First-principles data

1. Sn2ZnO5(001) surface (Cmcm), film 15.4 angstroms in thickness: DFT (PBEsol) electron affinity χ 5.74 eV
2. Ga2AlPAs2 (Imm2), (010) surface, 4.0 Å film: HSE06@PBE electron affinity χ 3.26 eV
3. rutile GeO2(001) surface, film 7.2 angstroms in thickness: DFT-LDA electron affinity χ 6.42 eV
4. ZrS2 (P63mc), nanosheet, 1L: PBE+D3(BJ) electron affinity χ 5.29 eV
5. HgS, (110) film, about 10 Å thick: DFT-LDA electron affinity χ 5.26 eV
6. Pb4SSe3(110) surface (P4/mmm), film 6.0 angstroms in thickness: r²SCAN+rVV10 electron affinity χ 2.85 eV
7. MoS2, V_Mo⁰ in a sheet, +1.2% in-plane biaxial strain, 36-atom supercell: DFT-LDA electron affinity χ 5.77 eV
8. TiHfO4(100) surface (Pmma), film 5.8 angstroms in thickness: HSE06 hybrid DFT electron affinity χ 3.72 eV
9. MgZnO2 (Pmc21), (010) surface, 5.6 Å film: DFT (PBEsol) electron affinity χ 3.40 eV
10. baddeleyite (ZrO2), (001) surface plane, film 5.2 angstroms in thickness: DFT (PBE) electron affinity χ 3.09 eV; vs experiment: ZrO2 (phase not stated): electron affinity 2.07 eV
11. Hg6Si2O7, nanosheet: PBE+D3(BJ) electron affinity χ 3.41 eV
12. Mo2ZrO8 (P-3m1), nanosheet, 1L: PBE0@PBE electron affinity χ 4.62 eV
13. AlScCTe(11-20) surface (R3m), film 11.4 angstroms in thickness: DFT (PBEsol) electron affinity χ 3.85 eV
14. HgSiN2 (P3m1), (11-20) surface, 7.8 Å film: DFT (PBE) (remark: doubtful: the cells may differ in a second way, such as a distortion that only some of them made, so their differences needn't come from the stated change) electron affinity χ 5.25 eV
15. SnBeS2 (Cm), sheet, 4 layers: DFT-LDA (remark: doubtful) electron affinity χ 5.03 eV
16. NbYO4(001) surface (P2/c), film 7.9 angstroms in thickness: DFT (PBEsol) electron affinity χ 3.65 eV
17. GeTe, (100) thin film, thickness t ≈ 12 Å: DFT-LDA electron affinity χ 3.99 eV
18. 2H-WTe2 (P63/mmc), sheet, 4 layers: DFT (PBE) electron affinity χ 3.71 eV
19. HfSSe (P3m1), nanosheet, 5-layer: DFT-LDA (remark: doubtful) electron affinity χ 5.94 eV
20. HgCdSe2(110) surface (Pmn21), film 11.4 angstroms in thickness: r2SCAN meta-GGA electron affinity χ 4.70 eV
21. HgSe (P3221), (10-10) surface, 4.9 Å film: DFT (PBEsol) electron affinity χ 4.45 eV
22. Al3As2Sb (P3m1), (11-20) surface, 10.3 Å film: DFT (PBEsol) electron affinity χ 4.57 eV
23. Hf2S3Se (Cm), sheet, 1 layer: r²SCAN+rVV10 electron affinity χ 5.12 eV
24. Sn3SeTe2(10-10) surface (P-3m1), film 11.3 angstroms in thickness: HSE06 hybrid DFT (remark: doubtful: the step to a band edge, which was taken from another method's bands, may not hold here) electron affinity χ 4.19 eV
25. R8 Si (R-3), (10-11) surface, 19.8 Å film, hydrogen-capped: DFT (PBE) electron affinity χ 4.06 eV
26. Hf3Zr2S10 (C2/m), sheet, 2 layers: vdW-DF-C09 electron affinity χ 5.34 eV
27. Mg3Zn2O5 (C2/m), (100) surface, 4.3 Å film: DFT (PBEsol) electron affinity χ 4.08 eV
28. KH2N(100) surface (P42/ncm), film 12.4 angstroms in thickness: r2SCAN meta-GGA electron affinity χ 1.09 eV
29. zinc-blende AlP(110) surface (F-43m), film 7.7 angstroms in thickness: HSE06@PBE electron affinity χ 4.13 eV
30. HgMgS2(11-20) surface (R3m), film 6.2 angstroms in thickness: revPBE electron affinity χ 4.00 eV
31. TiHfSr2O6(100) surface (I4/m), film 5.6 angstroms in thickness: LDA+U electron affinity χ 1.43 eV
32. CSi3(11-20) surface (P3m1), film 8.4 angstroms in thickness: DFT (PBEsol) electron affinity χ 4.58 eV